When an O atom (bonded to 2 In and 1 Zn; 3.30 Å from the defect) at an O vacancy holding one H (charge -1; as H on metal; the missing O was bonded to 4 In; nearest metals In at 1.9 Å, In at 2.4 Å, In at 2.7 Å, In at 2.9 Å and In at 3.5 Å) in a-InGaZnO (In:Ga:Zn = 2:1:1) is calculated with LAK on r2SCAN geometries (remark: such values missed their lab check; a learned potential made the glass; it may ionize in a larger cell; metals trap two of the electrons, and in HSE06 such forms are almost never as stable as charge +1), the ¹⁷O quadrupolar coupling constant C_Q is -3.61 MHz.
We ran r²SCAN on an In atom (bonded to 5 O; to 6 O without the defect; 2.66 Å from the defect) at an O vacancy (charge +2; the missing O was bonded to 2 In and 2 Zn; nearest metals In at 2.4 Å, Zn at 2.4 Å, Zn at 2.5 Å, In at 2.7 Å and Ga at 3.4 Å) in InGaZnO4 (amorphous, low density, 5.24 g/cm³) (remark: not checked against measurements; a learned potential made the glass; without the cell's charged background, about 0.2 eV higher per unit of positive charge; with the core hole its sign may differ) and found that its initial-state In 1s core-level binding energy shift relative to the In average in the defect-free film is 0.52 eV and its In 1s BE shift (initial state only, same atom, defective minus pristine) is 0.49 eV.
When CaNi2Zn3 in P6/mmm (r2SCAN structure) is calculated with r2SCAN + Boltzmann transport with a constant mean free path (remark: not checked against measurements), the relative resistivity change in a transverse magnetic field (orbital effect, averaged over three axes, B times mean free path of 100 T nm) is 7.2 %, the relative resistivity change in a transverse magnetic field (orbital effect, averaged over three axes, B times mean free path of 1000 T nm) is 100 %, the longitudinal orbital magnetoresistance Δρ/ρ at Bℓ = 100 T nm, averaged over three axes is 3.4 % and the longitudinal orbital magnetoresistance Δρ/ρ at Bℓ = 1000 T nm, averaged over three axes is 38 %.
When wurtzite GaN with B on 25% of the cation sites (stress-free, one quasi-random Ga36B12N48 cell) is calculated with HSE06 (remark: this method missed its lab check), the calculated bandgap energy (counting any defect levels) is 3.79 eV.